Computed values

When a nearest-neighbor F_O–Lu_Hf pair in monoclinic HfO2 (charge +1, spin 1/2, on the O site with 3 Hf at a mean 2.08 Å, about C1 symmetry, nucleus: Hf with 7 O at 2.06 to 2.18 Å, 2.13 Å from the atom with the most spin) is calculated with HSE06 (remark: the isotropic part lacks core polarization), the ¹⁷⁷Hf A-tensor eigenvalue of smallest magnitude is -18.8 MHz, the principal component of A(¹⁷⁷Hf) with the second-largest magnitude is -20.9 MHz and the principal component of A(¹⁷⁷Hf) with the largest absolute value is -21.8 MHz.